Simulation summary

* orthorhombic LaGaO3 (Pnma): PBEsol (remark: doubtful: the cell and its end members may not have kept one structure) ΔH$_{mix}$ relative to La$_{2}$O$_{3}$ (Pbcn) and Ga$_{2}$O$_{3}$ (Pbcn) -132.0 meV/atom